surface-bound CH3CH(CH3)NCCH3 on aluminum-terminated Ni2Al3(10-11) by optB88-vdW//rev-vdW-DF2 (remark: the same calculation in rev-vdW-DF2 missed its lab check) → formation energy (against CH4(g), NH3(g) and H2(g)) 2.57 eV
interstitial C near the interface of nitrided SiO2 on the polar faces of 4H-SiC, 1.8 Å into the amorphous SiO2 from interface 1, the Si face, (0001), of 4H-SiC against nitrided SiO2, bonded to 1 C + 1 H at charge +2, bonded to 1 C + 2 Si at charge -2, Fermi level at the VBM of 4H-SiC, against graphite by r2SCAN meta-GGA (remark: one site in one model; its rebonding leaves an atom further out short of a bond; the defect moves or rebonds away from this site; not converged with the cell's size; not checked against measurements) → formation energy (charge +2) -0.29 eV
SiH3SiH2 adsorbed on the Ni/Si-terminated (111) surface of NiSi precovered with Ni at 7.8 nm⁻², A = 1.16 nm² by r2SCAN+rVV10//rev-vdW-DF2 (remark: the same calculation in rev-vdW-DF2 missed its lab check on clean surfaces; an adsorbate has partly split; an adsorbed state may be short-lived) → formation energy (against SiH4(g) and H2(g)) -3.21 eV, change in adsorption energy from the clean surface (positive if weaker) -2.14 eV
adsorbed SiCH3 on the silicon-terminated (111) surface of NiSi2 already bearing 5.2 CH3 per square nanometer, A = 1.15 nm² by RPBE//rev-vdW-DF2 (remark: the same calculation in rev-vdW-DF2 missed its lab check on clean surfaces) → formation energy (against CH4(g), SiH4(g) and H2(g)) 0.88 eV, change in adsorption energy from the clean surface (positive if weaker) 0.39 eV
HCOO on Mo(110) with 1.7 preadsorbed (CH3)3CN per nm², A = 1.75 nm² by RPBE//rev-vdW-DF2 (remark: the same calculation in rev-vdW-DF2 missed its lab check on clean surfaces) → formation energy (against H2O(g), CH4(g) and H2(g)) 0.88 eV
ring-closed CCCHCHCHCH adsorbed on the silicon-terminated (110) face of Mo5Si3 by optB88-vdW//rev-vdW-DF2 (remark: the same calculation in rev-vdW-DF2 missed its lab check) → formation energy (against CH4(g) and H2(g)) 5.97 eV
CHOH on EtCp-precovered Ir(211) (1.6 EtCp/nm²), A = 1.82 nm² by RPBE//rev-vdW-DF2 (remark: the same calculation in rev-vdW-DF2 missed its lab check on clean surfaces) → formation energy (against CH4(g), H2O(g) and H2(g)) 1.13 eV
oxygen vacancy, low-density amorphous InGaZnO4, 4.75 g/cc, 6 sites averaged, 2 In and 1 Ga around the O site, E_F at the conduction band minimum, chemical potential referenced to ½O2 by HSE06 hybrid DFT (remark: a learned potential made the glass; not checked against measurements) → formation energy (charge +2) 4.25 eV
CHOH on EtCp-precovered Rh(211) (1.7 EtCp/nm²), A = 1.78 nm² by rev-vdW-DF2 (remark: this method missed its lab check on clean surfaces) → formation energy (against CH4(g), H2O(g) and H2(g)) 0.68 eV
In_Al defect near the interface between amorphous Al2O3 and the amorphous InGaZnO4 beneath it, 4.5 Å into the amorphous Al2O3 from interface 2, at a site bonded to 5 O, Fermi level at the VBM of amorphous InGaZnO4, against tetragonal In and fcc Al by r2SCAN meta-GGA (remark: one site in one model; not converged with the cell's size; not checked against measurements) → formation energy (charge 0) 4.08 eV
(CH3)3CNH adsorbed on Al-terminated Al3Ta(110) with 17.2 × 10¹⁴ atoms/cm² of predeposited Al, A = 1.4 nm² by RPBE//rev-vdW-DF2 (remark: the same calculation in rev-vdW-DF2 missed its lab check on clean surfaces) → formation energy (against CH4(g), NH3(g) and H2(g)) 2.83 eV, change in adsorption energy from the clean surface (positive if weaker) 0.05 eV
O vacancy capturing one H in amorphous In-Si-O (In:Si = 5:1), mean over 5 sites with 4 In around the site, Fermi level at the conduction band minimum, against ½O2 and ½H2 by HSE06 hybrid DFT (remark: a learned potential made the glass; not checked against measurements; some of its traps are shallow in r2SCAN, and may ionise in a larger cell; at some sites another trap is over 1 eV lower) → formation energy (charge -1) 4.51 eV